Simulation summary

(110) MgN3H13B2 surface (P21/c), terminated by a half layer of H, with a half layer of H, HB, 2 H (out of H2B), a half layer of N2H4, a half layer of H, a half layer of N2H4, B (out of H2B), a half layer of H, 2 H, 2 H, MgN2, a half layer of H and MgH2 beneath, from the bulk band edges / r2SCAN+rVV10 / ionization energy: 6.78 eV
Ba4Zr3TiO12 (I4mm), (100) surface, ending in Ba4O4 over Zr3TiO8, from the bulk band edges / DFT-HSE06 / ionization energy: 4.39 eV
SrCa3F8 (Pm-3m), (221) surface, ending in half a plane of F over 2 Ca, from the bulk band edges / DFT-r2SCAN / ionization energy: 8.10 eV
(211) SrTe3O8 surface (P42/m), terminated by a half layer of O, with Te (out of TeO), O (out of TeO), a half layer of O and SrO beneath, from the bulk band edges / DFT-HSE06 / ionization energy: 6.53 eV
(121) orthorhombic antiperovskite Ca3GeO surface (Pnma), terminated by 4 Ca, with Ca beneath, from the bulk band edges / DFT-r2SCAN (remark: The ionisation energy lies outside the usual range, so it may be wrong) / ionization energy: 1.69 eV
(110) InCuSeS surface (Cc), Se-terminated, with In beneath, from the bulk band edges / DFT-HSE06 / ionization energy: 5.64 eV
(001) PtBa3S2 surface (Immm), terminated by a half layer of BaPt, with BaS beneath, from the bulk band edges / DFT-HSE06 / ionization energy: 4.39 eV
(116) In2CuPS2 surface (I-4m2), InS-terminated, with CuP beneath, from the bulk band edges / DFT-r2SCAN / ionization energy: 4.90 eV
(010) RbC2N7O6 surface (P-1), O-terminated, with O and N beneath, from the bulk band edges / DFT-r2SCAN / ionization energy: 7.27 eV
(11-2) Cr2GaNaO8 surface (C2/m), O-terminated, with O beneath, from the bulk band edges / DFT-r2SCAN / ionization energy: 8.21 eV
chalcopyrite CuBSe2 (I-42d), (110) surface, ending in Se over CuB, from the bulk band edges / DFT-r2SCAN / ionization energy: 4.89 eV
(100) AgNO2 surface (Imm2), AgNO2-terminated, with AgNO2 beneath, from the bulk band edges / DFT-HSE06 / ionization energy: 6.45 eV